{"compound": "substitutional nitrogen (N_O) near the interface in an amorphous HfO2-on-InGaZn4O7 stack, both layers amorphous", "system": "d_int = 0.5 Å (in a-InGaZn4O7, from interface #1)", "method": "TASK", "remark": "one site in one model; shallow levels aren't counted; the defect moves or rebonds away from this site; a more oxidized form may be more stable; its depth differs with its charge", "stable charge state at the VBM of amorphous InGaZn4O7 [e]": 5}